{"compound": "H2SiO2", "space_group": "P6122", "method": "G0W0@r²SCAN", "calculated difference between the direct and fundamental G0W0 band gaps without excitonic effects [eV]": 0.00}
{"compound": "orthorhombic BeSiO3", "space_group": "No. 64", "method": "G0W0@r²SCAN", "calculated difference between the direct and fundamental G0W0 band gaps without excitonic effects [eV]": 0.00}
{"compound": "tetragonal tristrontium silicate", "space_group": "No. 130", "method": "G0W0@r²SCAN", "calculated difference between the direct and fundamental G0W0 band gaps without excitonic effects [eV]": 0.02}
{"compound": "rhombohedral K2LiAl3F12", "space_group": "No. 166", "method": "G0W0@r²SCAN", "calculated difference between the direct and fundamental G0W0 band gaps without excitonic effects [eV]": 0.22}
{"compound": "cubic Cs2SrMgH6", "space_group": "No. 225", "method": "G0W0@r²SCAN", "calculated difference between the direct and fundamental G0W0 band gaps without excitonic effects [eV]": 0.34}
{"compound": "KVMoO6", "space_group": "Pnma", "method": "G0W0@r²SCAN", "calculated difference between the direct and fundamental G0W0 band gaps without excitonic effects [eV]": 0.00}
{"compound": "monoclinic BaSi5PN9", "space_group": "No. 8", "method": "G0W0@r²SCAN", "calculated difference between the direct and fundamental G0W0 band gaps without excitonic effects [eV]": 0.27}
{"compound": "orthorhombic AlGe2O5(OH)", "space_group": "No. 62", "method": "G0W0@r²SCAN", "calculated difference between the direct and fundamental G0W0 band gaps without excitonic effects [eV]": 0.00}